DFT results

[DFT-r2SCAN] Mo2Ni3Si in P63/mmc: unsigned quadrupole coupling constant (QCC) of Ni = 5.41 MHz, highest nuclear quadrupole resonance frequency of nickel = 2.87 MHz, EFG tensor eigenvalue V_zz for Si = -1.65 ×10²¹ V/m², Si-site field-gradient asymmetry parameter = 0.00
[DFT-r2SCAN] Ir2MnAl in P4/mmm, No. 123: unsigned quadrupole coupling constant (QCC) of Al = 1.74 MHz, highest nuclear quadrupole resonance frequency of aluminum = 0.520 MHz
[r2SCAN+U] Na2MnCr2O6 in C2/m, No. 12: unsigned quadrupole coupling constant (QCC) of Mn = 13.0 MHz, highest nuclear quadrupole resonance frequency of manganese = 3.54 MHz, EFG tensor eigenvalue V_zz for Cr = 1.20 ×10²¹ V/m², Cr-site field-gradient asymmetry parameter = 0.11, unsigned quadrupole coupling constant (QCC) of Cr = 4.35 MHz, highest nuclear quadrupole resonance frequency of chromium = 2.18 MHz
[DFT-r2SCAN] BaMg4Ge3 in P4/mmm, No. 123: unsigned quadrupole coupling constant (QCC) of Mg = 1.17 MHz, highest nuclear quadrupole resonance frequency of magnesium = 0.325 MHz
[DFT-r2SCAN] Cr2Co3Zn in P4/mmm, No. 123: unsigned quadrupole coupling constant (QCC) of Zn = 7.21 MHz, highest nuclear quadrupole resonance frequency of zinc = 2.16 MHz
[DFT-r2SCAN] Hf2V3Al in R-3m: unsigned quadrupole coupling constant (QCC) of V = 1.10 MHz, highest nuclear quadrupole resonance frequency of vanadium = 0.235 MHz, EFG tensor eigenvalue V_zz for Al = -1.97 ×10²¹ V/m², Al-site field-gradient asymmetry parameter = 0.21, unsigned quadrupole coupling constant (QCC) of Al = 6.99 MHz, highest nuclear quadrupole resonance frequency of aluminum = 2.08 MHz
[r2SCAN+U+rVV10] K2MnBr6 in P21/c, No. 14: unsigned quadrupole coupling constant (QCC) of Mn = 1.84 MHz, highest nuclear quadrupole resonance frequency of manganese = 0.550 MHz
[r2SCAN+U] BaV(PO4)2 in C2/m, No. 12: unsigned quadrupole coupling constant (QCC) of V = 7.60 MHz, highest nuclear quadrupole resonance frequency of vanadium = 1.45 MHz, EFG tensor eigenvalue V_zz for P = -2.60 ×10²¹ V/m², P-site field-gradient asymmetry parameter = 0.72
[DFT-r2SCAN] SrCuAl in C2/m: unsigned quadrupole coupling constant (QCC) of Cu = 31.4 MHz, highest nuclear quadrupole resonance frequency of copper = 17.0 MHz, EFG tensor eigenvalue V_zz for Al = -2.65 ×10²¹ V/m², Al-site field-gradient asymmetry parameter = 0.88, unsigned quadrupole coupling constant (QCC) of Al = 9.40 MHz, highest nuclear quadrupole resonance frequency of aluminum = 2.54 MHz
[DFT-r2SCAN] K2Pb(BO3)2 in R-3m, No. 166: unsigned quadrupole coupling constant (QCC) of O = 6.31 MHz, highest nuclear quadrupole resonance frequency of oxygen = 1.68 MHz
[r2SCAN+rVV10] Cu2MnAlTe4 in I-42m, No. 121: unsigned quadrupole coupling constant (QCC) of Mn = 5.29 MHz, highest nuclear quadrupole resonance frequency of manganese = 1.59 MHz, EFG tensor eigenvalue V_zz for Al = -0.15 ×10²¹ V/m², Al-site field-gradient asymmetry parameter = 0.00, unsigned quadrupole coupling constant (QCC) of Al = 0.544 MHz, highest nuclear quadrupole resonance frequency of aluminum = 0.163 MHz
[r2SCAN+rVV10] SrCaSe2 in P4/nmm, No. 129: unsigned quadrupole coupling constant (QCC) of Ca = 0.972 MHz, highest nuclear quadrupole resonance frequency of calcium = 0.208 MHz
[r2SCAN+U] CaMgVF6 in P-31c: unsigned quadrupole coupling constant (QCC) of Mg = 1.84 MHz, highest nuclear quadrupole resonance frequency of magnesium = 0.552 MHz, EFG tensor eigenvalue V_zz for V = 0.83 ×10²¹ V/m², V-site field-gradient asymmetry parameter = 0.00, unsigned quadrupole coupling constant (QCC) of V = 1.05 MHz, highest nuclear quadrupole resonance frequency of vanadium = 0.224 MHz
[DFT-r2SCAN] SrNiIrZn in R3m, No. 160: unsigned quadrupole coupling constant (QCC) of Ni = 29.3 MHz, highest nuclear quadrupole resonance frequency of nickel = 14.7 MHz, EFG tensor eigenvalue V_zz for Zn = 10.3 ×10²¹ V/m², Zn-site field-gradient asymmetry parameter = 0.00, unsigned quadrupole coupling constant (QCC) of Zn = 30.5 MHz, highest nuclear quadrupole resonance frequency of zinc = 9.14 MHz
[r2SCAN+rVV10] K2MnSb2Se6 in C2/m, No. 12: unsigned quadrupole coupling constant (QCC) of Mn = 18.7 MHz, highest nuclear quadrupole resonance frequency of manganese = 5.57 MHz, EFG tensor eigenvalue V_zz for Sb = 0.78 ×10²¹ V/m², Sb-site field-gradient asymmetry parameter = 0.32, unsigned quadrupole coupling constant (QCC) of Sb = 10.2 MHz, highest nuclear quadrupole resonance frequency of antimony = 3.00 MHz
[r2SCAN+rVV10] C16H19ClFN in P-1, No. 2: unsigned quadrupole coupling constant (QCC) of Cl = 5.80 MHz, highest nuclear quadrupole resonance frequency of chlorine = 2.92 MHz, EFG tensor eigenvalue V_zz for F = 28.3 ×10²¹ V/m², F-site field-gradient asymmetry parameter = 0.01
[DFT-r2SCAN] NaEuVO4 in Cmcm: unsigned quadrupole coupling constant (QCC) of Eu = 136 MHz, highest nuclear quadrupole resonance frequency of europium = 40.6 MHz, EFG tensor eigenvalue V_zz for V = 1.36 ×10²¹ V/m², V-site field-gradient asymmetry parameter = 0.58, unsigned quadrupole coupling constant (QCC) of V = 1.71 MHz, highest nuclear quadrupole resonance frequency of vanadium = 0.353 MHz
[DFT-r2SCAN] Sr2Au15Sb2 in R-3m, No. 166: unsigned quadrupole coupling constant (QCC) of Sb = 65.8 MHz, highest nuclear quadrupole resonance frequency of antimony = 19.8 MHz
[r2SCAN+U] BaY2CoO5 in Pnma: unsigned quadrupole coupling constant (QCC) of Co = 97.5 MHz, highest nuclear quadrupole resonance frequency of cobalt = 20.3 MHz
[DFT-r2SCAN] LaAg2GaSn in P4/nmm: unsigned quadrupole coupling constant (QCC) of Ga = 20.6 MHz, highest nuclear quadrupole resonance frequency of gallium = 10.3 MHz, EFG tensor eigenvalue V_zz for Sn = 5.51 ×10²¹ V/m², Sn-site field-gradient asymmetry parameter = 0.00
[r2SCAN+rVV10] NH4NiWSe4 in P1, No. 1: unsigned quadrupole coupling constant (QCC) of Ni = 55.5 MHz, highest nuclear quadrupole resonance frequency of nickel = 28.0 MHz, EFG tensor eigenvalue V_zz for W = -18.8 ×10²¹ V/m², W-site field-gradient asymmetry parameter = 0.32
[DFT-r2SCAN] CaMgAu5 in I-4m2, No. 119: unsigned quadrupole coupling constant (QCC) of Mg = 5.77 MHz, highest nuclear quadrupole resonance frequency of magnesium = 1.73 MHz
[r2SCAN+rVV10] Ba2Cu2USe5 in C2/m, No. 12: unsigned quadrupole coupling constant (QCC) of Cu = 9.70 MHz, highest nuclear quadrupole resonance frequency of copper = 4.90 MHz
[r2SCAN+rVV10] calcium hydroxide (Ca(OH)2) in P-3m1, No. 164: unsigned quadrupole coupling constant (QCC) of O = 7.90 MHz, highest nuclear quadrupole resonance frequency of oxygen = 2.37 MHz, EFG tensor eigenvalue V_zz for H = 4.47 ×10²¹ V/m², H-site field-gradient asymmetry parameter = 0.00, unsigned quadrupole coupling constant (QCC) of H = 0.309 MHz, highest nuclear quadrupole resonance frequency of hydrogen = 0.232 MHz